First-principles data

DFT-r2SCAN run on (110)-oriented LiAlH4 surface [No. 215], 14.2 Å film (remark: doubtful: it includes the strain energy of another functional's geometry) finished: γ_surf = 0.2 J m-2
DFT-PBE run on (10-10)-oriented Hf2TiC3 surface [No. 164], 11.1 Å film (remark: doubtful: it includes the strain energy of another functional's geometry) finished: γ_surf = 3.9 J m-2
MACE-MPA-0 (machine-learned potential) run on (100)-oriented LiAg3 surface [No. 139], 7.9 Å film finished: γ_surf = 0.7 J m-2
PBE+D4 run on (110)-oriented Li2AgAl surface [No. 216], 6.6 Å film (remark: doubtful: it includes the strain energy of another functional's geometry) finished: γ_surf = 1.1 J m-2
DFT-PBEsol run on (100)-oriented FeCo2Ni3 surface [No. 12], 6.0 Å film finished: γ_surf = 2.3 J m-2
PET-OMAD-S+D3(BJ) (machine-learned potential) run on rock-salt YN [Fm-3m], (001) surface, 4.9 Å film finished: γ_surf = 1.5 J m-2
DFT (LDA) run on PtPdF8 [C2], (100) surface, 13.5 Å film (remark: doubtful: it includes the strain energy of another functional's geometry) finished: γ_surf = 0.7 J m-2
revPBE run on Li4NCl [R-3m], (11-20) surface, 5.4 Å film finished: γ_surf = 0.5 J m-2
PET-OMat-S (machine-learned potential) run on Li2Zn2PAs [R3m], (11-20) surface, 4.1 Å film finished: γ_surf = 0.4 J m-2
PBE+D3(BJ) run on chalcopyrite AgGaS2 [I-42d], (110) surface, 10.2 Å film (remark: doubtful: it includes the strain energy of another functional's geometry) finished: γ_surf = 0.6 J m-2
CHGNet 0.3.0+D3(BJ) (machine-learned potential) run on (11-20)-oriented LiAgCl2 surface [No. 160], 4.0 Å film finished: γ_surf = 0.2 J m-2
WC run on CoCu [P2/m], (001) surface, 6.1 Å film (remark: doubtful: it includes the strain energy of another functional's geometry) finished: γ_surf = 2.3 J m-2
DFT-r2SCAN run on Sc3In2N5 [I4/mmm], (110) surface, 9.2 Å film (remark: doubtful: it includes the strain energy of another functional's geometry) finished: γ_surf = 1.2 J m-2
DFT-PBE run on (110)-oriented RuNiAl2 surface [No. 123], 8.4 Å film (remark: doubtful: it includes the strain energy of another functional's geometry) finished: γ_surf = 1.9 J m-2
r²SCAN+D3(BJ) run on Nb3CN2 [P-6m2], (11-20) surface, 7.5 Å film (remark: doubtful: it includes the strain energy of another functional's geometry) finished: γ_surf = 3.4 J m-2
DFT-PBE run on (10-10)-oriented VMoN2 surface [No. 164], 7.2 Å film (remark: doubtful: it includes the strain energy of another functional's geometry) finished: γ_surf = 2.1 J m-2
PW91 run on arsenopyrite (FeAsS), (001)-oriented surface, 7.8 Å film (remark: doubtful: it includes the strain energy of another functional's geometry) finished: γ_surf = 1.3 J m-2
r²SCAN+D3(BJ)-ATM+SOC run on (100)-oriented PbFCl-type SrFCl surface, 6.2 Å film (remark: doubtful: it includes the strain energy of another functional's geometry) finished: γ_surf = 0.7 J m-2
DFT-PBE run on ZnFeTe2 [P-3m1], (11-20) surface, 10.4 Å film (remark: doubtful: it includes the strain energy of another functional's geometry) finished: γ_surf = 0.4 J m-2
DFT-PBE run on (001)-oriented Ru2GaBi surface [No. 4], 15.2 Å film (remark: doubtful: it includes the strain energy of another functional's geometry) finished: γ_surf = 0.6 J m-2
DFT (LDA) run on hexagonal Na3P [P63/mmc], (0001) surface, 13.2 Å film finished: γ_surf = 0.4 J m-2
PET-MAD-S 1.6 (machine-learned potential) run on L10 PdPt [P4/mmm], (101) surface, 4.6 Å film finished: γ_surf = 1.7 J m-2
PET-MAD-S 1.6 (machine-learned potential) run on (11-20)-oriented MgCd2SeTe2 surface [No. 156], 9.1 Å film finished: γ_surf = 0.3 J m-2
DFT-PBEsol run on ZnBi [Pbca], (010) surface, 7.9 Å film finished: γ_surf = 0.2 J m-2
PET-OMAD-S (machine-learned potential) run on Si2CGe [P3m1], (11-20) surface, 3.4 Å film finished: γ_surf = 0.6 J m-2
DFT-PBE run on (110)-oriented anatase-type SnO2 surface, 7.1 Å film (remark: doubtful: it includes the strain energy of another functional's geometry) finished: γ_surf = 1.4 J m-2
PET-MAD-S 1.6 (machine-learned potential) run on ThRh2Si2 [I4/mmm], (100) surface, 4.1 Å film finished: γ_surf = 1.9 J m-2
PET-MAD-S 1.6 (machine-learned potential) run on (10-10)-oriented trigonal K2GeF6 surface, 19.5 Å film finished: γ_surf = 0.3 J m-2
DFT-r2SCAN run on TaNbCN [Cm], (010) surface, 4.5 Å film (remark: doubtful: it includes the strain energy of another functional's geometry) finished: γ_surf = 3.0 J m-2
DFT-PBEsol run on (10-10)-oriented WN surface [No. 186], 5.0 Å film finished: γ_surf = 1.4 J m-2
MACE-MPA-0 (machine-learned potential) run on (110)-oriented AgPbSn surface [No. 69], 9.9 Å film finished: γ_surf = 0.4 J m-2
SevenNet-0 (machine-learned potential) run on (11-20)-oriented w-BN surface [No. 186], 7.6 Å film finished: γ_surf = 2.3 J m-2